PBEsol ΔSCF on r2SCAN+rVV10 geometries run on a-SiO2 with OH coverage of 4.1 nm⁻², C atom (in C6H16HfN2; bonded to 3 H and C; one of 2 alike) of the adsorbed product of the step O-H* + O-Hf(NEtMe)3* → (O)2Hf(NEtMe)2* + HNEtMe (earlier: Hf(NEtMe)4 binds at O-H and loses NEtMe as HNEtMe), coverage 0.69 per nm² (remark: not checked against measurements; one small patch, and a learned potential made the glass; the surface is metastable, as it has a lower form; the product may have lower forms) finished: C 1s core-level shift vs. C bound to 3 H and another C in gas-phase TEMAH = -0.30 eV
RPBE ΔSCF on r2SCAN+rVV10 geometries run on clean Mo(110), C atom (bonded to H and 2 C, and to Mo of the surface; one of 2 alike) of intact adsorbed RuCp2, coverage 0.89 per nm² (remark: not checked against measurements; partly dissociated, with a bond stretched by over 18%) finished: EB(C 1s) + Φ(adsorbate-free surface) − EB(C 1s, C bonded to H, 2 C and Ru in RuCp2 gas) = -1.72 eV
RPBE ΔSCF on r2SCAN+rVV10 geometries run on (2×2)-O/Ru(0001) (0.25 ML, hcp hollow), C atom (bonded to 2 H, O and C) of intact adsorbed BuOH, coverage 0.99 per nm² (remark: not checked against measurements) finished: core-level C 1s binding-energy shift (relative to C bonded to 2 H, O and C in gaseous BuOH, after adding the adsorbate-free surface's work function) = -0.81 eV
r2SCAN ΔSCF on r2SCAN+rVV10 geometries run on hydroxylated α-Al2O3(0001), with 15.3 bridging OH per nm², C atom (bonded to 3 H and C; one of 3 alike) of intact adsorbed AlEt3, coverage 0.73 per nm² (remark: not checked against measurements) finished: ΔEB(C 1s) relative to C bound to 3 H and C in the free Al(C2H5)3 molecule = -1.74 eV, initial-state part of the C 1s shift (relative to C bonded to 3 H and C in gaseous AlEt3) = -0.84 eV, final-state (screening) part of the C 1s shift (relative to C bonded to 3 H and C in gaseous AlEt3) = -0.90 eV
HSE06 ΔSCF run on nitrided SiO2 on the polar faces of 4H-SiC, C atom (bonded to 1 C at 1.67 Å and 4 Si at 1.78 to 1.89 Å; 1.7 Å from the defect's centre; 1.7 Å into the 4H-SiC from the interface at the Si face (0001) of 4H-SiC) at a C dangling bond (backed by three Si, a C adatom over a second-layer C) (charge +1; at the interface at the Si face (0001) of 4H-SiC) in a stack (remark: atoms' shifts narrowly missed their lab check; one small model of the interface) finished: C 1s CLS vs. the same atom with the defect absent = 2.23 eV
HSE06 ΔSCF on r2SCAN+rVV10 geometries run on Si(111), with one H on each top Si atom, C atom (in C2H5; bonded to 2 H and C, and to Si of the surface) of reacted C2H4 (turned into C2H5 (with H from the slab, on Si)), coverage 0.87 per nm² (remark: not checked against measurements; other products may be lower) finished: BE(C 1s) − BE(C 1s, C bonded to 2 H and C in C2H4 gas) = -2.05 eV
r2SCAN ΔSCF on r2SCAN+rVV10 geometries run on a-Si3N4 surface at coverages of 4.3 nm⁻² for NH2 and 4.3 nm⁻² for NH, C atom (bonded to 3 H and Al; one of 2 alike) of intact adsorbed AlMe2(OiPr), coverage 0.86 per nm² (remark: not checked against measurements; one small patch, and a learned potential made the glass; the surface is metastable, as it has a lower form) finished: C 1s BE shift from the gas-phase DMAI value for C with bonds to 3 H and Al = -2.19 eV, initial-state part of the C 1s shift (relative to C bonded to 3 H and Al in gaseous AlMe2(OiPr)) = -1.28 eV, final-state (screening) part of the C 1s shift (relative to C bonded to 3 H and Al in gaseous AlMe2(OiPr)) = -0.91 eV
r2SCAN ΔSCF on r2SCAN+rVV10 geometries run on p(2×2)-O/Ir(111) (0.25 ML, fcc hollow), C atom (in C4H10AlO; bonded to H, O and 2 C) of reacted AlMe2(OiPr) (split into C4H10AlO (on Ir and O) and CH3 (on O)), coverage 0.98 per nm² (remark: not checked against measurements; other products may be lower) finished: core-level C 1s binding-energy shift (relative to C bonded to H, O and 2 C in gaseous AlMe2(OiPr), after adding the adsorbate-free surface's work function) = -0.26 eV, initial-state part of the C 1s shift (relative to C bonded to H, O and 2 C in gaseous AlMe2(OiPr), after adding the adsorbate-free surface's work function) = 1.73 eV, final-state (screening) part of the C 1s shift (relative to C bonded to H, O and 2 C in gaseous AlMe2(OiPr), after adding the adsorbate-free surface's work function) = -1.99 eV
PBEsol ΔSCF on r2SCAN+rVV10 geometries run on clean (10-10) surface of AlN, C atom (in C2H3O2; bonded to 3 H and C) of reacted acetic acid (split into C2H3O2 (on Al) and H (on N)), coverage 1.08 per nm² (remark: not checked against measurements; other products may be lower) finished: BE(C 1s) − BE(C 1s, C bonded to 3 H and C in AcOH gas) = -0.73 eV
HSE06 ΔSCF on r2SCAN+rVV10 geometries run on p(2×2) asymmetric-dimer reconstruction of clean Ge(100), C atom (bonded to H and 2 C) of intact adsorbed acetylacetone (enol), coverage 0.78 per nm² (remark: not checked against measurements) finished: C 1s core-level shift with respect to the C bound to H and 2 C atoms in gaseous Hacac = -1.66 eV
HSE06 ΔSCF on r2SCAN+rVV10 geometries run on hydroxylated m-HfO2(-111) with terminal and bridging OH coverages of 2.3 and 2.3 nm⁻², C atom (bonded to 3 H and N; one of 8 alike) of intact adsorbed Hf(NMe2)4, coverage 0.76 per nm² (remark: not checked against measurements; at best metastable, as a reacted form is lower) finished: C 1s XPS peak shift in binding energy, with C bonded to 3 H and one N in vapor-phase Hf(NMe2)4 set to zero = -0.64 eV
PBEsol ΔSCF on r2SCAN+rVV10 geometries run on a-InGaZnO4 with OH coverage of 6.9 nm⁻², C atom (bonded to 3 H and N; one of 4 alike) of intact adsorbed SiMe2(NMe2)2, coverage 0.86 per nm² (remark: not checked against measurements; one small patch, and a learned potential made the glass; the surface is metastable, as it has a lower form; a bond of the surface opens) finished: C 1s XPS chemical shift vs. C bonded to 3 H and one N in gas-phase BDMADMS = -0.57 eV
r2SCAN ΔSCF on r2SCAN+rVV10 geometries run on clean CoSi2(111) surface with Si–Co–Si trilayer termination, C atom (bonded to 3 C and Pt) of intact adsorbed Pt(MeCp)Me3, coverage 0.91 per nm² (remark: not checked against measurements) finished: core-level C 1s binding-energy shift (relative to C bonded to 3 C and Pt in gaseous Pt(MeCp)Me3, after adding the adsorbate-free surface's work function) = -0.16 eV, initial-state part of the C 1s shift (relative to C bonded to 3 C and Pt in gaseous Pt(MeCp)Me3, after adding the adsorbate-free surface's work function) = 1.70 eV, final-state (screening) part of the C 1s shift (relative to C bonded to 3 C and Pt in gaseous Pt(MeCp)Me3, after adding the adsorbate-free surface's work function) = -1.86 eV
RPBE ΔSCF on r2SCAN+rVV10 geometries run on clean Cu(111), C atom (bonded to 3 F and C; one of 2 alike) of intact adsorbed hexafluoroacetylacetone (enol), coverage 1.14 per nm² (remark: not checked against measurements) finished: core-level C 1s binding-energy shift (relative to C bonded to 3 F and C in gaseous Hhfac, 1.34, 1.34, 1.34 and 1.52 Å from its heavy neighbours, after adding the adsorbate-free surface's work function) = -3.05 eV
PBEsol ΔSCF on r2SCAN+rVV10 geometries run on pristine NiSi(010) in the Pnma setting with b as the smallest lattice parameter, C atom (bonded to 3 F and C; one of 2 alike) of intact adsorbed hexafluoroacetylacetone (enol), coverage 0.89 per nm² (remark: not checked against measurements; the thin slab distorts; the surface is metastable, as it has a lower form) finished: core-level C 1s binding-energy shift (relative to C bonded to 3 F and C in gaseous Hhfac, 1.32, 1.34, 1.35 and 1.54 Å from its heavy neighbours, after adding the adsorbate-free surface's work function) = -2.18 eV
r2SCAN ΔSCF on r2SCAN+rVV10 geometries run on clean Rh(111), C atom (bonded to 2 C and N, and to Rh of the surface) of intact adsorbed aniline, coverage 1.01 per nm² (remark: not checked against measurements) finished: core-level C 1s binding-energy shift (relative to C bonded to N and 2 C in gaseous aniline, after adding the adsorbate-free surface's work function) = -0.49 eV, initial-state part of the C 1s shift (relative to C bonded to N and 2 C in gaseous aniline, after adding the adsorbate-free surface's work function) = 2.49 eV, final-state (screening) part of the C 1s shift (relative to C bonded to N and 2 C in gaseous aniline, after adding the adsorbate-free surface's work function) = -2.98 eV